hydroxylated m-HfO2(-111) with 2.3 terminal and 2.3 bridging OH groups per nm², band of the Hf-Cl stretch of Cl bonded to two Hf (one mode per cell) at the reacting site after the step O-H* + O-HfCl3* → (O)2HfCl2* + HCl (earlier: HfCl4 binds at O-H and loses Cl as HCl), 1.3 nm² cell; rev-vdW-DF2 (remark: not checked against measurements; the product may have lower forms); integrated IR absorption intensity per cell, polarised along the surface normal 9.1 km/mol
amorphous In-Zn mixed oxide with a molar In-to-Zn ratio of 1:2, O atom (bonded to 2 In and 2 Zn; to 2 In and 1 Zn without the defect; 3.69 Å from the defect) at an O vacancy (charge 0; the missing O was bonded to 4 In; nearest metals In at 1.7 Å, In at 1.8 Å, In at 2.5 Å, Zn at 2.9 Å and In at 2.9 Å); DFT-r2SCAN (remark: not checked against measurements; a learned potential made the glass; includes a lasting rearrangement of the glass; with the core hole its sign may differ); O 1s binding energy shift in the initial-state approximation, relative to the O mean in the pristine film -0.54 eV; O 1s binding energy shift in the initial-state approximation, relative to the same atom without the defect 0.08 eV
Al(CH3)I2* dissociation to Al(CH3)I* + I* at the (110) surface of molybdenum; r2SCAN+rVV10//rev-vdW-DF2 (remark: the same calculation in rev-vdW-DF2 missed its lab check; a bond is so stretched that an adsorbate may be little more than its pieces; a pose with a barely broken bond is lower; the path may not begin at the reactant's pose); intrinsic activation energy of the surface step, from the adsorbed reactant 3.54 eV
gas-phase reaction Mn(dmamp)2 → Mn(dmamp) + dmamp, dmamp: 1-dimethylamino-2-methyl-2-propoxo; PBE0-D3(BJ) (remark: not checked against measurements; the functionals disagree widely); BDE at 298 K 403.1 kJ/mol; reaction entropy ΔSr (298 K, 1 bar) 225 J/(mol K)
isolated TiO2(001) slab of 6 cation layers cleaved from bulk anatase (I41/amd), 2×2 cell, with 3 H2O taken up on each face per 57 Å² cell; PBEsol on r2SCAN+rVV10 geometries (remark: the same calculation in r2SCAN+rVV10 missed its lab check); γ_surf (mean of both faces, relative to the crystal and free H2O at 0 K) 0.11 J/m²; E_ads per H2O on the clean slab (negative if exothermic) -1.169 eV
wurtzite Ga0.75Sc0.25N with Al on 16.7% of the cation sites, stress-free, one quasi-random Ga28Sc12Al8N48 cell; r2SCAN+rVV10; V per cation 23.65 Å^3; ratio of lattice constants c/a 1.581; average internal structural parameter u 0.3851
gaseous FeCpEt(CO)2; ωB97M-V//PBE0-D3(BJ); ground-state spin multiplicity 1
Al_N in an amorphous-HfO2 stack with TiN(001) electrodes on both sides, 2.6 Å from the electrode's outer plane at interface 1, at a site bonded to 5 Ti, 8.6×10¹³ per cm²; DFT-HSE06 (remark: one site in one model; the defect moves or rebonds away from this site); qB(Al), the net Bader charge 2.50 e
lanthanum palladium antimonide LaPdSb [P63/mmc], r2SCAN structure; LAK + Boltzmann transport with a constant mean free path (remark: the same calculation in r2SCAN missed its lab check; without dispersion, so weakly bound layers or chains may lie too far apart; so anisotropic that a polycrystal's value can lie far from the mean); ordinary low-field Hall coefficient RH for B ∥ a at 295 K (negative for electrons) 7.00 ×10⁻¹⁰ m³/C; low-field ordinary Hall coefficient RH at 295 K for B ∥ c 10.3 ×10⁻¹⁰ m³/C; direction-averaged initial slope dρ_H/dB of the ordinary Hall resistivity at 295 K (negative if electron-like) 8.10 ×10⁻¹⁰ m³/C
shorted capacitor of (0001)-oriented wurtzite-type Al0.67Sc0.33N with (001)-oriented, SrO-terminated SrMoO3 electrodes, 8 cation planes thick, ordered alloy with zigzag chains of the rarer cation, cubic perovskite SrMoO3 strained to fit the film, abrupt single-domain model; r2SCAN+rVV10 (remark: not checked against measurements; an electrode reconstructed; sensitive to spin; carriers spilled into the film in r2SCAN+rVV10, so barriers and fields reflect a pinned band edge, not the interface); D (mid-film) 61.7 μC/cm2
amorphous InGaZnO4 (a-InGaZnO4), O atom (bonded to 2 In and 2 Zn; 3.17 Å from the defect) at an O vacancy holding two H (charge 0; as two H on metals; the missing O was bonded to 3 In and 1 Zn; nearest metals Zn at 1.9 Å, In at 2.2 Å, In at 2.2 Å, In at 2.3 Å and Zn at 3.0 Å); DFT-r2SCAN (remark: such values missed their lab check; a learned potential made the glass); ¹⁷O quadrupole coupling constant (C_Q) -2.78 MHz; asymmetry parameter of the nuclear quadrupole interaction 0.55
the reaction SiH3Cl* → SiH2Cl* + H* on Si-terminated tetragonal MoSi2(112) precovered with 14.5 F per nm², 1.24 nm² cell; harmonic transition-state theory on rev-vdW-DF2 (remark: this method missed its lab check on clean surfaces' barriers; the surface itself rearranges; the layer has a lower arrangement that the search missed; the layer rearranges into a higher form than its reference, and a lower one may exist; may include a further rebuilding of the surface); log10 of the forward rate constant in s⁻¹ at 200 °C -2.2; log10 of the forward rate constant in s⁻¹ at 300 °C 0.3; log10 of the forward rate constant in s⁻¹ at 400 °C 2.1
first intermediate in the aqueous oxidation of the Si-P bond of SiH2(OH)-PH2 (a cluster model of phosphorus-doped silicon) by peracetic acid, 3 further explicit waters, etchant at 1 mol/L, multistep oxidation; at this point: with the bond whole after the oxidant has split; B3LYP-D4/C-PCM; Si–P distance to the leaving group 2.295 angstrom
a free-standing (-111) film of 6 cation layers cut from monoclinic (P21/c) HfO2, bare, doped with 2 La for Hf and 1 O vacancy per 44 Å² cell, dopants in the second cation layer; PBEsol on r2SCAN+rVV10 geometries (remark: the same calculation in r2SCAN+rVV10 missed its lab check); segregation energy, E(La at site) − E(La at slab centre) -0.240 eV per La
gaseous SiFI2⁻, singlet, anion of: fluorodiiodosilyl radical; ωB97X-D3(BJ); harmonic frequency 1 of 6 (lowest to highest) 68 cm⁻¹; harmonic frequency 2 of 6 (lowest to highest) 156 cm⁻¹; harmonic frequency 3 of 6 (lowest to highest) 182 cm⁻¹; harmonic frequency 4 of 6 (lowest to highest) 297 cm⁻¹; harmonic frequency 5 of 6 (lowest to highest) 327 cm⁻¹; harmonic frequency 6 of 6 (lowest to highest) 758 cm⁻¹
conversion of MoO(OH)* and H* to MoO* and H2O* on the mixed Mo–N termination of β-Mo2N(001); RPBE//rev-vdW-DF2 (remark: the program warned about an electronic state; the saddle is only one stage's, and another may be higher; DFT didn't follow the whole path); E_act vs. separately adsorbed reactants 2.26 eV
Ti(CH2)(CH3)(ads) on TiN(100) with N/Ti termination; rev-vdW-DF2; total net Bader charge summed over the adsorbate atoms -0.26 e; work function change upon adsorption at one adsorbate per 1.07 nm² 0.40 eV; highest adsorbate normal-mode frequency (harmonic approximation) 3052 cm⁻¹
Ca and Zr co-doped wurtzite Al0.75Sc0.25N (8.33% and 8.33% of cation sites, respectively), stress-free, one quasi-random Al28Sc12Zr4Ca4N48 cell, single domain; DFT-HSE06 (remark: not checked against measurements); e33 piezoelectric coefficient 2.65 C/m²; e31 piezoelectric coefficient -0.72 C/m²; e15 piezoelectric coefficient -0.26 C/m²; e31,f piezoelectric coefficient of a substrate-clamped film -2.54 C/m²
gas-phase NH2 elimination from Mg(NH2)⁺ leaving bare Mg⁺; ωB97M-V//ωB97X-D3(BJ) (remark: not checked against measurements); energy of dissociation at 0 K 2.44 eV
nitrogen incorporated in place of oxygen in an amorphous oxide of In, Ga and Zn in the atomic ratio 2:3:1, at an O site originally bonded to Ga at 1.98 Å, In at 2.14 Å, In at 2.20 Å, In at 2.28 Å; DFT-HSE06 (remark: a learned potential made the glass; not checked against measurements, and a related check on crystals missed; a single hole may be bound too weakly; one site in one model); E_CBM - E(0/+) 0.20 eV; E_CBM - E(-/0) 1.45 eV; E(0/+) - E_VBM 2.27 eV; E(-/0) - E_VBM 1.01 eV
dried a-SiO2 with strained, exposed Si atoms and 1.4 free OH groups per nm², surface O atom (bonded to 2 Si, and to Hf of the adsorbate; 2.4 Å below the adsorbate-free surface's top heavy atom) beside reacted Hf(OMe)4 (split into C3H9HfO3 (on O and Si) and CH3O (on Si)), coverage 0.69 per nm²; HSE06 ΔSCF on r2SCAN+rVV10 geometries (remark: its lab check passed, but had no case like this; one small patch, and a learned potential made the glass; the surface is metastable, as it has a lower form; other products may be lower); BE(O 1s) relative to E_vac of the surface prior to adsorption (single-line experimental calibration) 538.46 eV; ΔBE(O 1s) vs. the substrate peak 0.30 eV
aqueous-phase silicon–nitrogen bond hydrolysis assisted by NH3 in silicon nitride modeled as the Si(OH)3-N(SiH3)2 cluster, 3 further explicit waters, etchant at 1 mol/L, an alternative to the lowest path found, associative path; LC-ωPBE-D3(BJ)/SMD//B3LYP-D4 (remark: this method missed its lab check; ωB97M-V's Si-N barriers are far below those from measured etch rates); Gibbs free energy of activation ΔG‡ at 25 °C for the greatest climb from the reactants or any previously reached minimum 73.9 kJ/mol
Hf0.5Zr0.5O2 in the polar orthorhombic Pca2_1 structure with La replacing 6.25% and Si replacing 3.12% of the cations, charge-balanced by vacancies on 1.56% of the O sites, stress-free, one quasi-random Zr15Hf14La2SiO63 cell; DFT (LDA) (remark: not checked against measurements); cell length a 5.214 angstrom; b 5.030 angstrom; c lattice parameter 5.081 angstrom
diamond cubic Si [Fd-3m], interstitial Mg, in its lowest form at each charge; DD-r2SCAN (remark: unreliable, as a carrier is only weakly bound); slope of the defect formation energy versus biaxial strain in the (001) plane (tensile positive) for charge state 0 -79 meV/%; strain coefficient of the formation energy for uniaxial stress along [110], tension positive, charge state q = 0 -37 meV/%
iridium [Fm-3m], free-standing (111) slab, 0.89 nm thick,, 4 atomic layers; RPBE on rescaled r2SCAN geometries; electronic density of states at the Fermi energy, N(EF) 1.08 states/(eV atom)
sinoite (disilicon dinitride oxide), substitutional F impurity at the O site (FO), charge +1; DFT-r2SCAN; q_Bader(Si) for one atom 3.7 Å from the defect center 3.13 e
wurtzite AlN with Li on 8.33% of the cation sites and V on 8.33% of the cation sites, stress-free, one quasi-random Al40Li4V4N48 cell; DFT-HSE06 (remark: this method missed its lab check; only r2SCAN+rVV10 found the lowest electronic state); calculated band-gap energy (counting any defect levels) 0.90 eV
reaction Ni(acac)2* → Ni(acac)* + acac* on Si-terminated NiSi2(111), acac: acetylacetonate; harmonic transition-state theory on optB88-vdW//rev-vdW-DF2 (remark: the same calculation in rev-vdW-DF2 missed its lab check on barriers; no saddle, and the path may rise further); log10 of the forward rate constant in s⁻¹ at 200 °C 9.6; log10 of the forward rate constant in s⁻¹ at 300 °C 9.8; log10 of the forward rate constant in s⁻¹ at 400 °C 9.9; log10 kb (s⁻¹ per site, unit coverages) at 300 °C -4.1; base-10 logarithm of the reactive sticking coefficient at 300 °C 0.0
the Si vacancy on Si/V-terminated C40 VSi2(0001), ideal cut; DFT-PBEsol (remark: not checked against measurements; its lowest form is V vacancy plus V on Si's site; uses lower magnetic states in which it wasn't relaxed; this ideal face wouldn't be stable in equilibrium); effective energy of formation at 300 °C with respect to the bulk stoichiometric crystal 0.95 eV
polar orthorhombic (Pca21) Hf0.5Zr0.5O2 with N on 9.38% of the anion sites and compensating vacancies on 4.69% of the O sites, stress-free, one quasi-random Hf16Zr16O55N6 cell; DFT-r2SCAN (remark: not checked against measurements; a more distorted form of the stress-free polar phase is lower); mean electronic dielectric constant 5.14
NiAl(110), Al/Ni-terminated: CH* → C* + H*; RPBE//rev-vdW-DF2; intrinsic activation energy of the surface step, from the adsorbed reactant 1.28 eV
pair of neutral Na and Ru atoms in vacuum, lowest electronic state found, relative to the separate atoms; scalar-relativistic CCSD(T) (remark: not checked against measurements); interaction energy at a separation of 0.6 Å 524.9 eV; interaction energy at a separation of 0.7 Å 311.5 eV; interaction energy at a separation of 0.8 Å 195.7 eV; interaction energy at a separation of 0.9 Å 127.5 eV; interaction energy at a separation of 1 Å 82.63 eV; interaction energy at a separation of 1.1 Å 53.52 eV